Within TASK, a Si vacancy near the interface of SiO2 on Si0.75Ge0.25(001) strained to Si (3.5 Å into the Si0.75Ge0.25 from interface 1) (remark: one site in one model; shallow levels aren't counted; a nearby site is lower; a lower state of another sort isn't counted; includes a wider rearrangement of the stack) is found to have a stable defect charge at E$_{F}$ − E$_{V}$ = 0, with E$_{V}$ that of Si$_{0.75}$Ge$_{0.25}$ of 0.00 e and a charge state with the lowest formation energy for E$_{F}$ at the CBM of Si$_{0.75}$Ge$_{0.25}$ of -2 e.